r2SCAN+D4 predicts that IrSb₂ (P1̄) has a formation energy of -0.2 eV per atom. r2SCAN+rVV10 predicts that the (112̄2) surface of BaGeTeO₆ (P312) has a surface energy of 1.0 J/m². Boltzmann equation in r2SCAN+rVV10 gives MgCd2Te3 (Imm2) a share of the lattice thermal conductivity that is tunnelling between modes at 300 K by the Boltzmann equation in r2SCAN of 1.55 %, a ratio of the best direction's lattice thermal conductivity to the worst's at 300 K by the Boltzmann equation in r2SCAN of 1.20, a lattice thermal conductivity in its worst direction at 300 K by the Boltzmann equation in r2SCAN of 3.83 W/(m K), a mean width of the phonons, as a share of their frequency, at 300 K by the Boltzmann equation in r2SCAN of 1.80 % and a mean lattice thermal conductivity in r2SCAN with dispersion forces at 300 K of 4.2 W/(m K). r²SCAN gives the (0 0 1) surface of K₂AgAu (Cmcm) a surface energy of 0.3 J/m². r²SCAN predicts that iron disilicide (FeSi₂) (Cmce) has a lattice thermal conductivity in its best direction at 300 K by the Boltzmann equation in r2SCAN of 27.23 W/(m K) and a rise in the lattice thermal conductivity in r2SCAN at 300 K with one isotope of each element of 3.4 %. r²SCAN gives LiHf₃N₄ (I4/mmm) a volume of 11 Å³ per atom. r2SCAN+rVV10 gives the (041) surface of RbZnScTe3 (Cmcm) a surface energy of 0.4 J/m². a fit to the RPA's screening (on r2SCAN's bands) predicts that silicon monoselenide (SiSe) (Cmc2₁) has an inverse range of the screening of 1.17 Å⁻¹. phonons at Γ and the response to a field (r2SCAN) predicts that Ba₄ZrO₆ (R3̄c) has a static permittivity, as AMSET was given it of 26.0 and a polar phonon's effective energy of 54 meV. r2SCANh gives strontium nitride hydride (Sr₂NH) (R3̄m) an electronic permittivity of 4.74, a lowest optical vibration at Γ of 108 cm⁻¹ and a highest vibration at Γ, with the longitudinal shift of 855 cm⁻¹. r²SCAN gives Co₈Pt₃ (C2/m) a density of 13.06 g/cm³, an energy above competing phases of 54 meV/atom, a cohesive energy of 5.05 eV/atom and a states at Fermi level of 0.79 per eV per atom. r²SCAN gives the (201) surface of DyPtSi (Pnma) a work function of 3.6 eV. r²SCAN gives spinel ZnGa2O4 (Fd-3m) a net magnetic moment of 0.0 μB per atom. r2SCAN+rVV10 gives ScNiGe (Pnma) a net magnetic moment of 0.0 μB per atom. r²SCAN gives Sc₂SbSe (Pmmn) a mean ε2 of the transitions between bands from 800 to 2500 nm of 8.2, a mean absorption of a small sphere in water from 700 to 1350 nm of 7.9 μm² per μm³ and a mean absorption of a small sphere in water from 400 to 700 nm of 15.1 μm² per μm³. r²SCAN gives the (10-12) surface of SrCe2N3 (P63/mmc) a surface energy of 1.0 J/m².